Calculations on Ru_i in diamond cubic silicon (Fd-3m) (charge 0, spin 1, about Td symmetry, nucleus: Si with 4 Si at 2.33 to 2.39 Å and 1 Ru at 2.44 Å, 2.44 Å from the atom with the most spin, mean of 4 alike) with HSE06 yield an atomic spin population (Voronoi partitioning) of 0.115 electrons, a s-projected spin magnetization within the atom's PAW sphere of 0.003 electrons, a p-orbital spin population in the atom's PAW sphere of 0.050 electrons and a d contribution to the site's PAW-sphere spin magnetisation of -0.002 electrons.